Simulation summary

crystal  functional  remark  result
isolated Ni adatom on Ir(111) under 1.5% biaxial compressive strain  GGA-PBEsol  not checked against measurements  adatom migration barrier for hopping in the most favourable direction 0.212 eV
lone Au atom adsorbed on Rh(111) with both in-plane lattice constants expanded by 3%  GGA-PBEsol  not checked against measurements  adatom migration barrier for hopping in the most favourable direction 0.147 eV
isolated W adatom on Cu(111) with 25% Ta in the top layer  r2SCAN+rVV10  not checked against measurements; a lower route may have been missed; a lower site may have been missed; the adatom is metastable, as it's lower once it enters or rearranges the surface; it may sink or react before it hops; the adatom is partly embedded, or the surface buckles under it; the added element's arrangement is assumed  adatom migration barrier for hopping in the most favourable direction 0.666 eV; exchange diffusion barrier with a surface atom 0.951 eV
single Hf adatom supported on a WS2 monolayer sheet  GGA-PBEsol  the same calculation in r2SCAN+rVV10 missed its lab check on barriers; a closer site of lower spin may have been missed; the adatom is metastable, as it's lower once it enters or rearranges the surface; assumes that the spin changes freely along the path; functionals disagree on its spin  adatom migration barrier for hopping in the most favourable direction 0.649 eV
isolated Co adatom on Ru(0001) with 25% W in the top layer  r2SCAN+rVV10  not checked against measurements; the added element's arrangement is assumed  adatom migration barrier for hopping in the most favourable direction 0.267 eV